harmonic transition-state theory on RPBE//rev-vdW-DF2 predicts that the reaction MoCl* → Mo* + Cl* on Mo(321) precovered with 16.2 Si per nm² (1.11 nm² cell) (remark: the surface itself rearranges) has a log₁₀ of the forward rate constant kf (s⁻¹) at 200 °C of 6.9, a log₁₀ of the forward rate constant kf (s⁻¹) at 300 °C of 7.9 and a log₁₀ of the forward rate constant kf (s⁻¹) at 400 °C of 8.5.
harmonic transition-state theory on r²SCAN+rVV10//rev-vdW-DF2 predicts that the elementary step RuH2(ads) + H(ads) → RuH(ads) + H2(ads) on the Al-terminated (100) surface of RuAl (remark: the same calculation in rev-vdW-DF2 missed its lab check on barriers; a stray imaginary mode, so a lower structure may lie near; a lower minimum lies just before the saddle; no saddle was found on the path) has a log10 of the forward rate coefficient in s⁻¹ per surface site at 200 °C, for unit coverages of the reactants of 4.5, a log10 of the forward rate coefficient in s⁻¹ per surface site at 300 °C, for unit coverages of the reactants of 6.8 and a log10 of the forward rate coefficient in s⁻¹ per surface site at 400 °C, for unit coverages of the reactants of 8.4.
harmonic transition-state theory on optB88-vdW//rev-vdW-DF2 predicts that the reaction CH2C(C)C(C)CH2O* → CH2C(C)C(C)CHO* + H* on Ru(0001) (remark: the same calculation in rev-vdW-DF2 missed its lab check on barriers) has a log₁₀ of the forward rate constant kf (s⁻¹) at 200 °C of 4.0, a log₁₀ of the forward rate constant kf (s⁻¹) at 300 °C of 5.6, a log₁₀ of the forward rate constant kf (s⁻¹) at 400 °C of 6.7 and a log10 kb (s⁻¹ per site, unit coverages) at 300 °C of 2.7.
harmonic transition-state theory on r²SCAN+rVV10//rev-vdW-DF2 predicts that the reaction Ni(tmeda)Cl2* → Ni(CH3N(CH2)CH2CH2N(CH3)CH3)Cl2* + H* on Al/Ni-terminated NiAl(110) precovered with 12.2 Al per nm² (1.64 nm² cell, tmeda: tetramethylethylenediamine) (remark: the same calculation in rev-vdW-DF2 missed its lab check on clean surfaces' barriers; an adsorbed state may be short-lived; it may split as it lands; only an estimate, as no saddle converged; may be too fast, as any rise to the separated fragments isn't counted; may be bound too weakly, as this method favours another spin) has a log₁₀ of the forward rate constant kf (s⁻¹) at 200 °C of 4.2, a log₁₀ of the forward rate constant kf (s⁻¹) at 300 °C of 5.5 and a log₁₀ of the forward rate constant kf (s⁻¹) at 400 °C of 6.4.
harmonic transition-state theory on RPBE//rev-vdW-DF2 predicts that the reaction between surface-bound Al(CH3) and H that leaves Al and CH4 adsorbed on the (110) plane of tungsten has a log10 of the forward rate coefficient in s⁻¹ per surface site at 200 °C, for unit coverages of the reactants of -8.6, a log10 of the forward rate coefficient in s⁻¹ per surface site at 300 °C, for unit coverages of the reactants of -4.9, a log10 of the forward rate coefficient in s⁻¹ per surface site at 400 °C, for unit coverages of the reactants of -2.2 and a log10 kb (s⁻¹ per site, unit coverages) at 300 °C of 1.0.
harmonic transition-state theory on r²SCAN+rVV10//rev-vdW-DF2 predicts that TaNBr2* dissociation into TaBr2* and N* on the N-terminated ε-TaN(10-11) surface (remark: the same calculation in rev-vdW-DF2 missed its lab check on barriers; the saddle has no imaginary mode on a rigid slab) has a log₁₀ of the forward rate constant kf (s⁻¹) at 200 °C of -6.1, a log₁₀ of the forward rate constant kf (s⁻¹) at 300 °C of -2.7, a log₁₀ of the forward rate constant kf (s⁻¹) at 400 °C of -0.4 and a log10 kb (s⁻¹ per site, unit coverages) at 300 °C of 8.5.
harmonic transition-state theory on RPBE//rev-vdW-DF2 predicts that transfer of one H atom from adsorbed cyclo[C(CHCH3)CHCHCHCH] to the surface, giving cyclo[C(CHCH3)CCHCHCH]*, on the silicon-terminated (111) facet of NiSi2 has a log₁₀ of the forward rate constant kf (s⁻¹) at 200 °C of -3.4, a log₁₀ of the forward rate constant kf (s⁻¹) at 300 °C of -0.5, a log₁₀ of the forward rate constant kf (s⁻¹) at 400 °C of 1.5, a log10 kb (s⁻¹ per site, unit coverages) at 300 °C of 4.3 and a log10 of the reaction probability per incident gas molecule at 300 °C of -12.3.
harmonic transition-state theory on rev-vdW-DF2 gives the reaction Al(N(CH3)2)Cl2* → AlCl2* + N(CH3)2* on Al/Rh-terminated RhAl(110) (remark: this method missed its lab check on barriers) a log₁₀ of the forward rate constant kf (s⁻¹) at 200 °C of 5.6, a log₁₀ of the forward rate constant kf (s⁻¹) at 300 °C of 6.9, a log₁₀ of the forward rate constant kf (s⁻¹) at 400 °C of 7.8, a log10 kb (s⁻¹ per site, unit coverages) at 300 °C of 9.7 and a log10 of the reaction probability per incident gas molecule at 300 °C of 0.0.
harmonic transition-state theory on optB88-vdW//rev-vdW-DF2 gives the reaction CH2CC(O)CHCCC* + O* → CHCC(O)CHCCC* + OH* on the Ir(211) surface (remark: the same calculation in rev-vdW-DF2 missed its lab check on barriers; a much lower path may exist) a log10 of the forward rate coefficient in s⁻¹ per surface site at 200 °C, for unit coverages of the reactants of -11.2, a log10 of the forward rate coefficient in s⁻¹ per surface site at 300 °C, for unit coverages of the reactants of -7.1, a log10 of the forward rate coefficient in s⁻¹ per surface site at 400 °C, for unit coverages of the reactants of -4.2 and a log10 kb (s⁻¹ per site, unit coverages) at 300 °C of -6.3.
harmonic transition-state theory on optB88-vdW//rev-vdW-DF2 predicts that the reaction Rh(Cp)* + O* → Rh(cyclo[CCHCHCHCH])* + OH* on Rh(211) (remark: the same calculation in rev-vdW-DF2 missed its lab check on barriers) has a log10 of the forward rate coefficient in s⁻¹ per surface site at 200 °C, for unit coverages of the reactants of 0.7, a log10 of the forward rate coefficient in s⁻¹ per surface site at 300 °C, for unit coverages of the reactants of 2.8, a log10 of the forward rate coefficient in s⁻¹ per surface site at 400 °C, for unit coverages of the reactants of 4.3 and a log10 kb (s⁻¹ per site, unit coverages) at 300 °C of 3.4.
harmonic transition-state theory on r²SCAN+rVV10//rev-vdW-DF2 predicts that the reaction NH3* + F* → NH2* + HF* on Si-terminated hexagonal MoSi2(10-11) (remark: the same calculation in rev-vdW-DF2 missed its lab check on barriers) has a log10 of the forward rate coefficient in s⁻¹ per surface site at 200 °C, for unit coverages of the reactants of -0.9, a log10 of the forward rate coefficient in s⁻¹ per surface site at 300 °C, for unit coverages of the reactants of 1.5, a log10 of the forward rate coefficient in s⁻¹ per surface site at 400 °C, for unit coverages of the reactants of 3.1 and a log10 kb (s⁻¹ per site, unit coverages) at 300 °C of 6.7.
harmonic transition-state theory on RPBE//rev-vdW-DF2 gives loss of one Cl atom from adsorbed SiClI2 to the surface, forming SiI2* and Cl*, on Si-terminated TaSi2(10-12) a log₁₀ of the forward rate constant kf (s⁻¹) at 200 °C of 8.9, a log₁₀ of the forward rate constant kf (s⁻¹) at 300 °C of 9.5, a log₁₀ of the forward rate constant kf (s⁻¹) at 400 °C of 10.0 and a log10 kb (s⁻¹ per site, unit coverages) at 300 °C of 8.7.
harmonic transition-state theory on optB88-vdW//rev-vdW-DF2 predicts that the dissociation of adsorbed CH2NCH2 into adsorbed CH2N and CH2 on the Si-terminated (112) surface of tetragonal WSi2 (remark: the same calculation in rev-vdW-DF2 missed its lab check on barriers; the surface itself rearranges) has a log₁₀ of the forward rate constant kf (s⁻¹) at 200 °C of -4.4, a log₁₀ of the forward rate constant kf (s⁻¹) at 300 °C of -1.3, a log₁₀ of the forward rate constant kf (s⁻¹) at 400 °C of 0.9 and a log10 kb (s⁻¹ per site, unit coverages) at 300 °C of -2.2.
harmonic transition-state theory on RPBE//rev-vdW-DF2 predicts that the reaction Si(CH3)(OCH(CH2N(CH3)2)(CH3))* → dmap* + SiCH3* on Cu(111) (dmap: 1-dimethylamino-2-propoxide) has a log₁₀ of the forward rate constant kf (s⁻¹) at 200 °C of -1.9, a log₁₀ of the forward rate constant kf (s⁻¹) at 300 °C of 0.7, a log₁₀ of the forward rate constant kf (s⁻¹) at 400 °C of 2.5 and a log10 kb (s⁻¹ per site, unit coverages) at 300 °C of 7.1.
harmonic transition-state theory on RPBE//rev-vdW-DF2 gives the elementary step cyclo[CH(CH3)CH2CH2CH2CH2]* → cyclo[C(CH3)CH2CH2CH2CH2]* + H* on the Pt(111) surface (remark: the reactant is unbound in this method, so this means little) a log₁₀ of the forward rate constant kf (s⁻¹) at 200 °C of 1.0, a log₁₀ of the forward rate constant kf (s⁻¹) at 300 °C of 3.0 and a log₁₀ of the forward rate constant kf (s⁻¹) at 400 °C of 4.4.
harmonic transition-state theory on rev-vdW-DF2 gives the dissociation of adsorbed CH3N into adsorbed CH2N and H on the Al/Co-terminated CoAl(110) surface (remark: this method missed its lab check on barriers) a log₁₀ of the forward rate constant kf (s⁻¹) at 200 °C of 9.7, a log₁₀ of the forward rate constant kf (s⁻¹) at 300 °C of 10.2, a log₁₀ of the forward rate constant kf (s⁻¹) at 400 °C of 10.6 and a log10 kb (s⁻¹ per site, unit coverages) at 300 °C of 5.4.